Simulation summary

Calculations on neutral V_{Zr} in D88 Zr5Si3 (site 4d at 1/3 2/3 0, Zr-rich) with r²SCAN yield an unrelaxed formation energy E_f of 3.18 eV and a total magnetic moment change ΔM of 0.0 Bohr magnetons.
With r²SCAN, we obtain for the monoclinic Bi10O12(SeO4)3 (100) surface (C2, no. 5) (BiO-terminated, with O beneath, from the bulk band edges) an IP of 6.40 eV.
Calculations on C_{N}-C_{N} in aluminum nitride (AlN) with HSE06 (remark: shallow levels aren't counted) yield a lowest stable q of -2 e.
With r2SCAN+rVV10 with HSE06 band edges, we obtain for S_{Se} in hexagonal WMoSe2S2 (P-6m2, no. 187) (in the growth that favours it most) a defect formation energy at the valence band maximum (q = 0) of -0.08 eV.
With HSE06, we obtain for V_{Al}-Si_{Al} in theta-aluminium oxide (remark: the host may rearrange around Si_Al–v_Al(+2); the host may rearrange around v_Al(+1)) an association energy (Si_{Al}[1+] + V_{Al}[1+] ⇌ (Si_{Al}-V_{Al})[2+], positive = bound) of -0.91 eV.
With r²SCAN, we obtain for the antiperovskite Mn3RhN (110) surface (terminated by a half layer of Mn, with MnRhN beneath) a vacuum work function of 3.59 eV.
With r2SCAN with HSE06 band edges, we obtain for W_{Sb} in monoclinic lithium orthoantimonate (Li3SbO4) (P2/c, no. 13) a free-to-bound emission linewidth at 300 K (hole capture in charge state 0) of 0.74 eV.
With r2SCAN with HSE06 band edges, we obtain for MgAgAs-type ScAuSn a p-type doping limit above the VBM of -1.09 eV and an n-type doping limit below the CBM of -0.61 eV.
With r²SCAN, we obtain for the rhombohedral Ba3Ru2O9 (10-11) surface (R-3c, no. 167) (terminated by O (out of BaO2), with BaO (out of BaO2) and O beneath) a vacuum work function of 4.86 eV.
With HSE06, we obtain for N on O's site in H-type La2Si2O7 (P-1) (site 2i at 0.3 0.9 0.98) a charge-state transition level (2+/3+) referenced to the VBM of 1.42 eV, a charge-state transition level (2+/3+) under the CBM of 5.46 eV, a charge-state transition level (1−/0) referenced to the VBM of 2.15 eV and a charge-state transition level (1−/0) under the CBM of 4.73 eV.
With r²SCAN, we obtain for neutral V_{O} in double perovskite Sr2DyNbO6 (site 4e at 0.18 0.02 0.27, O-rich) an unrelaxed formation energy E_f of 6.99 eV and a change in total magnetic moment excluding 4f moments of 0.0 Bohr magnetons.
Calculations on orthorhombic YWN2 (Pnma, no. 62) with r²SCAN yield a N(EF) including spin-orbit coupling of 0.05 per eV per atom and an E_coh with spin-orbit coupling of 6.56 eV atom⁻¹.